Calculations on the neutral H_{i} defect in orthorhombic Zr3B4 (Immm, orthorhombic) (35-atom cell) with r²SCAN yield a largest host-atom relaxation distance of 0.038 Å. Calculations on the Hf_{Ti} defect in tetragonal TiMnCu4Ga2 (P4/mmm, tetragonal) (1 in 4) with PBEsol yield a substitution energy of 0.1 eV. Calculations on a (110)-oriented surface of cubic LaYNiCu (F-43m, cubic) (9.8 Å film) with optB88-vdW (remark: doubtful: it includes the strain energy of another functional's geometry) yield a γ_surf of 1.1 J/m². Calculations on a (10-10)-oriented surface of hexagonal Sc2As (P-62m, hexagonal) (6.3 Å film) with LDA yield a vacuum work function of 3.7 eV. Calculations on orthorhombic ordered Sn0.25Si0.25Ge0.5 (Pmm2, orthorhombic) with r²SCAN yield an a of 4.124 Å, a lattice constant b of 8.261 Å and a c-axis length of 11.67 Å. With PBEsol, we obtain for a (100)-oriented surface of monoclinic Pd6Cu2Ge (C2/m, monoclinic) (8.0 Å film) a vacuum work function of 4.7 eV. Calculations on the neutral v_{Se} defect (site 4 of 4) in rhombohedral zinc selenide (R3m, rhombohedral) (32-atom cell) with r²SCAN yield a theoretical max. energy gap near E_F of 1.921 eV and a theoretical gap between the highest occupied and lowest unoccupied levels of 1.921 eV. In experiments on undoped ZnSe (phase not stated), the band gap is 2.7 eV (300 K, direct; zincblende and wurtzite not distinguished). With MGGAC, we obtain for the Ag_{S} defect in trigonal sulfur (P3_221, trigonal) (1 in 54) a net spin magnetisation per cell of 1 μ_B and a highest spin magnetic moment among all atomic sites of 0.175 μ_B. Calculations on a neutral Au-on-Sn antisite (4-fold site) in Sr2Au4AgSn3 (P-4m2) (30-atom cell) with r²SCAN yield an electronic density of states near the Fermi level (within about 0.4 eV) of 0.373 states/eV per atom. With PBEsol, we obtain for a (010)-oriented surface of orthorhombic La2NiGaSi2 (Imm2, orthorhombic) (6.3 Å film) a vacuum work function of 3.4 eV. With r²SCAN, we obtain for the (110) surface of SrLa4Ag5 (P4/mmm) (10.7 Å film) an electronic density of states near the Fermi level (within about 0.2 eV) of 0.970 states/eV per atom. Calculations on the Mn_{Cr} defect in rhombohedral CrAuF6 (R-3, rhombohedral) (1 in 4) with PBEsol+U yield a net spin magnetisation per cell of 5 μ_B and a highest spin magnetic moment among all atomic sites of 2.893 μ_B. Calculations on tetragonal Ir3Co4 (I4/mmm, tetragonal) with PET-OMat-S (machine-learned potential) yield a bulk modulus B_0 of 214 GPa. Calculations on tetragonal V3Ru2 (P4/mmm, tetragonal) with MACE-MPA-0 (machine-learned potential) yield a G_VRH of 82.86 GPa, an E_VRH of 222.3 GPa, a c11 of 317.0 GPa, a c12 of 184.2 GPa, a c13 of 192.6 GPa and a c33 of 325.7 GPa. Calculations on the neutral v_{Ti} defect in tetragonal Ti2Au (I4/mmm, tetragonal) (27-atom cell) with r²SCAN yield an electronic density of states near the Fermi level (within about 0.4 eV) of 0.790 states/eV per atom. With PBEsol, we obtain for the neutral Ni_{Y} defect in tetragonal Y2Ni3ZnGa4 (P-4m2, tetragonal) (30-atom cell) an electronic density of states near the Fermi level (within about 0.4 eV) of 0.622 states/eV per atom. Calculations on the neutral v_{Mg} defect (site 5 of 5) in hexagonal Mg15Mn (P-6m2, hexagonal) (48-atom cell) with BLYP (remark: doubtful) yield a net spin magnetisation per cell of 11.05 μ_B. Calculations on YIn2GaAl3N7 (Cm) with optPBE-vdW (remark: doubtful) yield a hole conductivity effective mass (directional harmonic mean) of 0.724 m_e. Calculations on rock-salt uranium nitride with r²SCAN yield a magnetization M of 0.8 μ_B/atom. Calculations on the neutral v_{Si} defect in tetragonal Hg2SiTe4 (I-42m, tetragonal) (35-atom cell, from the pure elements) with PBEsol yield an energy of formation of 2.5 eV. Calculations on a (100)-oriented surface of tetragonal Ru2CoAl3 (P4/nmm, tetragonal) (8.3 Å film) with r²SCAN (remark: doubtful: it includes the strain energy of another functional's geometry) yield a γ_surf of 2.5 J/m². With PBEsol, we obtain for the (11-20) surface of ZrCuGa (P-6m2) (10.4 Å film) a γ_surf of 2.1 J/m². Calculations on a neutral Ca vacancy in Ca2VO3 (Immm) (36-atom cell, from the pure elements) with PBEsol yield an energy of formation of 2.5 eV. Calculations on PuBi (Fm-3m) with LDA (remark: not the ground state) yield a magnetization M of 2.5 μ_B/atom. With r²SCAN, we obtain for monoclinic Ca2YAgSe4 (P2/m, monoclinic) a hole conductivity effective mass (directional harmonic mean) of 0.571 m_e, a G_VRH of 29.47 GPa, an E_VRH of 75.68 GPa, a ν_H of 0.284, a longitudinal acoustic velocity (polycrystalline average) of 4.469 km/s and a polycrystalline transverse sound velocity of 2.455 km/s. With PBEsol, we obtain for Fe2Co3Ga (P-3m1) (remark: without LO-TO splitting) a highest Γ-point phonon frequency of 284 1/cm. Calculations on the (10-11) surface of UB2 (P6/mmm) (11.0 Å film) with r²SCAN yield a ⟨d_NN⟩ of 2.030 Å, a slab thickness between the outermost nuclei of 9.230 Å and a minimum interatomic distance of 1.724 Å. Calculations on the (110) surface of PdNiCu (I4mm) (9.4 Å film) with vdW-DF-cx yield a magnetization M of 0.3 μ_B/atom. With BEEF-vdW, we obtain for the neutral Y_{Ir} defect in hexagonal Y2Ir3Ga (P6_3/mmc, hexagonal) (36-atom cell) an electronic density of states near the Fermi level (within about 0.4 eV) of 0.623 states/eV per atom. Calculations on Y3Sc2Al2N7 (C2/m) with HSE06 yield a theoretical max. energy gap near E_F of 1.074 eV and a theoretical gap between the highest occupied and lowest unoccupied levels of 1.074 eV. Calculations on a (010)-oriented surface of orthorhombic MgZrNi2 (Amm2, orthorhombic) (10.1 Å film) with TASK yield an electronic density of states near the Fermi level (within about 0.2 eV) of 0.651 states/eV per atom. With HSE06, we obtain for a (100)-oriented surface of tetragonal W2IrRh (I4/mmm, tetragonal) (5.8 Å film) an electronic density of states near the Fermi level (within about 0.2 eV) of 0.698 states/eV per atom.